Simulation summary

PtIr2Nb3 in #123; r2SCAN meta-GGA; shear modulus 111 GPa; Young's modulus 291 GPa; Poisson ratio 0.32; density 14.9 g/cm³; hydrostatic bulk modulus 264 GPa; universal anisotropy index 1.1
Zn3Rh2NiMg3 in #189; r2SCAN meta-GGA; shear modulus 35.9 GPa; Young's modulus 96.8 GPa; Poisson ratio 0.35; density 6.65 g/cm³; hydrostatic bulk modulus 103 GPa; universal anisotropy index 0.22